DFT results

formula  symmetry  case  theory  remark  result
Cs2K4IBr5  Cmmm  -  MS-PBEl  -  average electron effective mass 0.42 m_0
Ca-Pt-Zn compound Ca₃PtZn₃  P1̄  Cu(Pt), 1 out of 4  r2SCAN  -  substitution energy E_sub 2.0 eV
niobium molybdenum silicide (NbMoSi)  P6̄2m  (101̄0)-oriented surface, film thickness 17.9 Å  r2SCAN  -  ⟨d_NN⟩ 2.555 Å; geometric slab thickness excluding atomic radii 16.35 Å; shortest nearest-neighbor distance 2.426 Å
VPtSSe₃  Cm  2D slab, 1L  r2SCAN+D3(BJ)  doubtful  electron affinity χ 5.1 eV